C_i near the interface of nitrided SiO2 with polar-face 4H-SiC, 5.5 Å into the amorphous SiO2 from interface 1, the Si face, (0001), of 4H-SiC against nitrided SiO2, bonded to 1 O + 1 Si at charge +2, bonded to 1 O + 2 Si at charge -1
functional: TASK
remark: one site in one model; one charge is only metastable; includes a wider rearrangement of the stack; the defect moves or rebonds away from this site; the same calculation in HSE06 missed its lab check
ε(0/-1) − E_VBM, 4H-SiC: 3.17 eV

near-interfacial C_i defect in the Al2O3-on-4H-SiC(0001) structure, d = 0.5 Å into a-Al2O3, interface 2 (4H-SiC C face, (000-1)), 1C+3Si bonded at charge +2, 2Al+1C+1Si bonded at charge -4
functional: r2SCAN meta-GGA
remark: one site in one model; includes a wider rearrangement of the stack; involves a charge that breaks a bond of the interface's own; not converged with the cell's size; the same calculation in HSE06 missed its lab check
ε(0/-2) − E_VBM, 4H-SiC: 1.01 eV